{"compound": "orthorhombic Sn2HfZrS6", "space_group": "Pmc21", "method": "r2SCAN", "density [g/cm³]": 4.694, "nearest-neighbor distance averaged over all atoms [Å]": 2.555, "unit-cell parameter a [Å]": 3.721, "cell length b [Å]": 14.12, "unit-cell edge length c [Å]": 9.421, "average distance from Zr to its 6 nearest neighbors [Å]": 2.574}
{"compound": "tetragonal PdPtAuZn", "space_group": "I4/mmm", "method": "r2SCAN", "density [g/cm³]": 15.45, "nearest-neighbor distance averaged over all atoms [Å]": 2.663, "unit-cell parameter a [Å]": 4.141, "unit-cell edge length c [Å]": 14.14, "average distance from Pd to its 13 nearest neighbors [Å]": 2.821, "average distance from Pt to its 13 nearest neighbors [Å]": 2.821}
{"compound": "orthorhombic IrW3O8", "space_group": "Immm", "method": "r2SCAN", "density [g/cm³]": 10.73, "nearest-neighbor distance averaged over all atoms [Å]": 1.982, "unit-cell parameter a [Å]": 5.647, "cell length b [Å]": 6.881, "unit-cell edge length c [Å]": 6.942, "average distance from Ir to its 6 nearest neighbors [Å]": 2.052}
{"compound": "monoclinic Mo2MnV2Co", "space_group": "C2/m", "method": "r2SCAN", "density [g/cm³]": 8.712, "nearest-neighbor distance averaged over all atoms [Å]": 2.490, "unit-cell parameter a [Å]": 8.119, "cell length b [Å]": 4.768, "unit-cell edge length c [Å]": 4.945, "interaxial angle β in the conventional cell [degrees]": 125.7}
{"compound": "tetragonal MnSn4TeSe4", "space_group": "I4/m", "method": "r2SCAN", "density [g/cm³]": 5.924, "nearest-neighbor distance averaged over all atoms [Å]": 2.806, "unit-cell parameter a [Å]": 9.538, "unit-cell edge length c [Å]": 5.998, "average distance from Te to its 6 nearest neighbors [Å]": 3.069, "average distance from Se to its 6 nearest neighbors [Å]": 3.005}
{"compound": "monoclinic MnPtSe3S", "space_group": "Pm", "method": "r²SCAN+rVV10", "density [g/cm³]": 6.891, "nearest-neighbor distance averaged over all atoms [Å]": 2.432, "unit-cell parameter a [Å]": 5.597, "cell length b [Å]": 3.605, "unit-cell edge length c [Å]": 6.197, "interaxial angle β in the conventional cell [degrees]": 90.30}
{"compound": "orthorhombic Mg3LaY2Ag3", "space_group": "Amm2", "method": "r2SCAN", "density [g/cm³]": 5.404, "nearest-neighbor distance averaged over all atoms [Å]": 2.930, "unit-cell parameter a [Å]": 4.022, "cell length b [Å]": 13.70, "unit-cell edge length c [Å]": 7.956, "average distance from La to its 11 nearest neighbors [Å]": 3.363}
{"compound": "orthorhombic ordered V2Al0.25Ga0.75", "space_group": "Immm", "method": "r2SCAN", "density [g/cm³]": 6.456, "nearest-neighbor distance averaged over all atoms [Å]": 2.552, "unit-cell parameter a [Å]": 4.415, "cell length b [Å]": 8.496, "unit-cell edge length c [Å]": 8.828, "average distance from Ga to its 10 nearest neighbors [Å]": 2.687}
{"compound": "tetragonal SrCa3Ag2Pd2", "space_group": "P-4m2", "method": "r2SCAN", "density [g/cm³]": 5.426, "nearest-neighbor distance averaged over all atoms [Å]": 3.126, "unit-cell parameter a [Å]": 5.156, "unit-cell edge length c [Å]": 7.325, "average distance from Pd to its 14 nearest neighbors [Å]": 3.373, "average distance from Ag to its 14 nearest neighbors [Å]": 3.373}
{"compound": "tetragonal PbCdHg2Se4", "space_group": "I-42m", "method": "PBEsol", "density [g/cm³]": 6.924, "nearest-neighbor distance averaged over all atoms [Å]": 2.686, "unit-cell parameter a [Å]": 6.327, "unit-cell edge length c [Å]": 12.42, "average distance from Cd to its 4 nearest neighbors [Å]": 2.644, "average distance from Hg to its 4 nearest neighbors [Å]": 2.677}
{"compound": "Ti4CoIr3", "space_group": "Cmmm", "method": "r2SCAN", "density [g/cm³]": 11.77, "nearest-neighbor distance averaged over all atoms [Å]": 2.639, "average distance from Ir to its 12 nearest neighbors [Å]": 2.789, "average distance from Co to its 12 nearest neighbors [Å]": 2.767}
{"compound": "cubic Ta4Pt4AlIn3", "space_group": "P-43m", "method": "HSE06", "density [g/cm³]": 13.30, "nearest-neighbor distance averaged over all atoms [Å]": 2.645, "unit-cell parameter a [Å]": 6.164, "average distance from Al to its 4 nearest neighbors [Å]": 2.597, "average distance from In to its 4 nearest neighbors [Å]": 2.694}
{"compound": "NaLa2TlSe2S2", "space_group": "P2/m", "method": "PBEsol", "density [g/cm³]": 5.312, "nearest-neighbor distance averaged over all atoms [Å]": 2.946, "unit-cell parameter a [Å]": 7.414, "cell length b [Å]": 4.290, "unit-cell edge length c [Å]": 7.488, "interaxial angle β in the conventional cell [degrees]": 107.3}
{"compound": "monoclinic AlGa3Ti2O10", "space_group": "Cm", "method": "r2SCAN", "density [g/cm³]": 4.678, "nearest-neighbor distance averaged over all atoms [Å]": 1.881, "unit-cell parameter a [Å]": 9.705, "cell length b [Å]": 3.627, "unit-cell edge length c [Å]": 9.922, "interaxial angle β in the conventional cell [degrees]": 90.70}
{"compound": "hexagonal ZrNiGa", "space_group": "P-62m", "method": "r2SCAN", "density [g/cm³]": 7.824, "nearest-neighbor distance averaged over all atoms [Å]": 2.571, "unit-cell parameter a [Å]": 6.851, "unit-cell edge length c [Å]": 3.440, "average distance from Zr to its 11 nearest neighbors [Å]": 2.840}
{"compound": "La3Al3Ga2SnO14", "space_group": "P321", "method": "HSE06", "density [g/cm³]": 5.491, "nearest-neighbor distance averaged over all atoms [Å]": 1.881, "unit-cell parameter a [Å]": 8.202, "unit-cell edge length c [Å]": 5.086, "average distance from Ga to its 4 nearest neighbors [Å]": 1.833, "average distance from Al to its 4 nearest neighbors [Å]": 1.780}
{"compound": "monoclinic La2Yb2Se5S", "space_group": "Cm", "method": "r2SCAN", "density [g/cm³]": 6.626, "nearest-neighbor distance averaged over all atoms [Å]": 2.801, "unit-cell parameter a [Å]": 13.04, "cell length b [Å]": 4.034, "unit-cell edge length c [Å]": 10.01, "interaxial angle β in the conventional cell [degrees]": 90.04}
{"compound": "trigonal BaMo2O6", "space_group": "P-31m", "method": "r2SCAN", "density [g/cm³]": 5.117, "nearest-neighbor distance averaged over all atoms [Å]": 2.049, "unit-cell parameter a [Å]": 5.359, "unit-cell edge length c [Å]": 5.549, "average distance from Mo to its 6 nearest neighbors [Å]": 1.965}
{"compound": "monoclinic ZrSn3Te8", "space_group": "P2/m", "method": "rev-vdW-DF2", "density [g/cm³]": 6.423, "nearest-neighbor distance averaged over all atoms [Å]": 2.952, "unit-cell parameter a [Å]": 9.452, "cell length b [Å]": 4.136, "unit-cell edge length c [Å]": 9.935, "interaxial angle β in the conventional cell [degrees]": 102.2}
{"compound": "orthorhombic SrCaZn2O4", "space_group": "Pmn21", "method": "r2SCAN", "density [g/cm³]": 5.175, "nearest-neighbor distance averaged over all atoms [Å]": 2.094, "unit-cell parameter a [Å]": 3.267, "cell length b [Å]": 5.745, "unit-cell edge length c [Å]": 11.03, "average distance from Sr to its 7 nearest neighbors [Å]": 2.566}
{"compound": "HfTiSi2O8", "space_group": "Imm2", "method": "HSE06", "density [g/cm³]": 5.949, "nearest-neighbor distance averaged over all atoms [Å]": 1.793, "unit-cell parameter a [Å]": 6.189, "cell length b [Å]": 6.353, "unit-cell edge length c [Å]": 5.829, "average distance from Si to its 6 nearest neighbors [Å]": 1.823}
{"compound": "monoclinic BAl4PSb2As2", "space_group": "Pm", "method": "r2SCAN", "density [g/cm³]": 3.933, "nearest-neighbor distance averaged over all atoms [Å]": 2.381, "unit-cell parameter a [Å]": 6.939, "cell length b [Å]": 4.005, "unit-cell edge length c [Å]": 16.67, "interaxial angle β in the conventional cell [degrees]": 98.02}
{"compound": "tetragonal CsKHgTe", "space_group": "P4222", "method": "HSE06", "density [g/cm³]": 4.967, "nearest-neighbor distance averaged over all atoms [Å]": 3.689, "unit-cell parameter a [Å]": 8.719, "unit-cell edge length c [Å]": 8.800, "average distance from K to its 8 nearest neighbors [Å]": 3.694}
{"compound": "Sn4Ge2PbSi", "space_group": "Cm", "method": "PBEsol", "density [g/cm³]": 5.837, "nearest-neighbor distance averaged over all atoms [Å]": 2.643, "average distance from Si to its 4 nearest neighbors [Å]": 2.668, "average distance from Pb to its 4 nearest neighbors [Å]": 2.747}
{"compound": "monoclinic Y6Zn3SiGe2", "space_group": "C2/m", "method": "r2SCAN", "density [g/cm³]": 5.634, "nearest-neighbor distance averaged over all atoms [Å]": 3.062, "unit-cell parameter a [Å]": 10.18, "cell length b [Å]": 6.883, "unit-cell edge length c [Å]": 7.832, "interaxial angle β in the conventional cell [degrees]": 104.0}
{"compound": "monoclinic Mg2AlGaTe2Se3", "space_group": "C2/m", "method": "rev-vdW-DF2", "density [g/cm³]": 4.551, "nearest-neighbor distance averaged over all atoms [Å]": 2.609, "unit-cell parameter a [Å]": 34.02, "cell length b [Å]": 4.028, "unit-cell edge length c [Å]": 6.933, "interaxial angle β in the conventional cell [degrees]": 101.7}
{"compound": "tetragonal Sc4Li3AgSe8", "space_group": "I-4", "method": "HSE06", "density [g/cm³]": 4.603, "nearest-neighbor distance averaged over all atoms [Å]": 2.588, "unit-cell parameter a [Å]": 9.271, "unit-cell edge length c [Å]": 7.893, "average distance from Ag to its 4 nearest neighbors [Å]": 2.663, "average distance from Li to its 4 nearest neighbors [Å]": 2.548}
{"compound": "tetragonal ScMo2In4", "space_group": "I4/mmm", "method": "r2SCAN", "density [g/cm³]": 8.226, "nearest-neighbor distance averaged over all atoms [Å]": 2.867, "unit-cell parameter a [Å]": 7.068, "unit-cell edge length c [Å]": 5.627, "average distance from In to its 9 nearest neighbors [Å]": 2.918}
{"compound": "tetragonal Lu2Sc4Al2N", "space_group": "I4/mmm", "method": "r2SCAN", "density [g/cm³]": 5.436, "nearest-neighbor distance averaged over all atoms [Å]": 2.421, "unit-cell parameter a [Å]": 6.329, "unit-cell edge length c [Å]": 9.115, "mean nearest-neighbour (NN) separation for scandium [Å]": 2.179, "mean nearest-neighbour (NN) separation for lutetium [Å]": 2.283}
{"compound": "cubic Rb6TeSF2", "space_group": "Fm-3m", "method": "HSE06", "density [g/cm³]": 3.636, "nearest-neighbor distance averaged over all atoms [Å]": 2.953, "unit-cell parameter a [Å]": 10.91, "average distance from Te to its 12 nearest neighbors [Å]": 3.857, "average distance from S to its 12 nearest neighbors [Å]": 3.857}
{"compound": "orthorhombic Ti4Ru2Fe4Ir2ZnGa3", "space_group": "Fmm2", "method": "PBEsol", "density [g/cm³]": 10.22, "nearest-neighbor distance averaged over all atoms [Å]": 2.552, "unit-cell parameter a [Å]": 8.374, "cell length b [Å]": 8.375, "unit-cell edge length c [Å]": 11.83, "average distance from Ga to its 8 nearest neighbors [Å]": 2.561}
{"compound": "AgAuIn2Sn2", "space_group": "P-4m2", "method": "r2SCAN", "density [g/cm³]": 8.662, "nearest-neighbor distance averaged over all atoms [Å]": 2.883, "average distance from Ag to its 8 nearest neighbors [Å]": 2.890, "average distance from Au to its 8 nearest neighbors [Å]": 2.882}